At the PBEsol level, AgHg2BSe4 (I-4) (+0.8% biaxial strain in the (001) plane) shows a lowest optical phonon at the zone centre (negative if imaginary) of 16.50 cm⁻¹.
At the WC level, ScAuAg (I4mm) (+2% uniaxial strain along [110]) shows a density of states within about 0.2 eV of the Fermi level of 0.386 states/eV per atom and a mean Fermi velocity of 5.351 10⁵ m/s.
At the r2SCAN level, CsVSSe2 (P-1) shows an energy of formation of -1.13 eV/atom.
At the r2SCAN+rVV10+SOC level, GaAlP2 (R3m, no. 160) shows a volume of 20.3 Å³/atom.
At the rVV10 level, NbTe2IBr (P-1) shows a bulk modulus of 23 GPa.
According to r2SCAN, In3Al2N2P3 (R3m) has an energy of formation of -0.37 eV/atom.
According to PBEsol, BaZnH2O2At2 (Cm, no. 8) has a hole mass (harmonic mean over directions) of 0.993 m_e.
According to LDA, Ti2Ge (P4/nmm, no. 129) has a lowest optical phonon at the zone centre (negative if imaginary) of 121.7 cm⁻¹.
At the PBEsol level, AuCuSb (F-43m, no. 216) (using the AuSnSb cell parameters) shows a lowest optical phonon at the zone centre (negative if imaginary) of -54.91 cm⁻¹.
At the PBEsol level, CsRbIn2Cl6 (Cm) shows a shear modulus (Hill average) of 3.82 GPa, a Young's modulus (Hill average) of 9.77 GPa, a Poisson's ratio (Hill average) of 0.279, a longitudinal speed of sound in a polycrystal of 2.032 km/s and a transverse speed of sound in a polycrystal of 1.125 km/s.
According to HSE06, Hf2ZrSiO8 (I-42m, no. 121) (using the Hf2ZrGeO8 cell parameters) has a computed band gap of 5.81 eV.
At the MACE-MPA-0 (machine-learned potential) level, Ga6N2P3As (P3m1) shows an energy of formation of -0.23 eV/atom.
According to PBEsol+D3(BJ)-ATM, Mg4TeSe3 (Pm-3m) (+2% biaxial strain in the (111) plane) has a computed band gap of 1.01 eV.
According to PBEsol, Sc2O2Se (P-3m1, no. 164) (uniaxial strain ∥ [0001]: -3%) has a lowest optical phonon at the zone centre (negative if imaginary) of 163.9 cm⁻¹.
According to optB86b-vdW, VWRh6 (P4/mmm, no. 123) has an energy of formation of -0.31 eV/atom.
At the PBEsol level, LiIn2SbTe2 (I-4m2) (-1.5% biaxial strain in the (110) plane) shows a volume of 32.6 Å³/atom.